Simulation summary

| formula | space group | theory | distance between the nearest iron and aluminum atoms [Å] | NN Al–Al separation [Å] | distance between the nearest hafnium and aluminum atoms [Å] |
|---|---|---|---|---|---|
| Hf4Fe3Al16 | P4/mmm | r2SCAN | 2.28 | 2.54 | 2.90 |